Calculated properties

Compound	Space group	System	Functional	Remark	Compression modulus [GPa]	observed
Ga$_6$InN$_8$Sc	P$\bar{4}$2m	-	GFN1-xTB (tight binding)	-	101	-
hexagonal cadmium(II) telluride	-	starting from the wurtzite structure	Stillinger-Weber (force field)	-	28	CdTe (zincblende, F-43m): bulk modulus 42 GPa
AlCu$_2$Ni$_2$	I4/mmm	-	SevenNet-l3i5 (machine-learned potential)	doubtful: it relaxed to a cell whose proportions differ from the given one's by over 8%	153	-
Ni3AgN	Pm-3m	-	PET-OMat-S (machine-learned potential)	-	186	-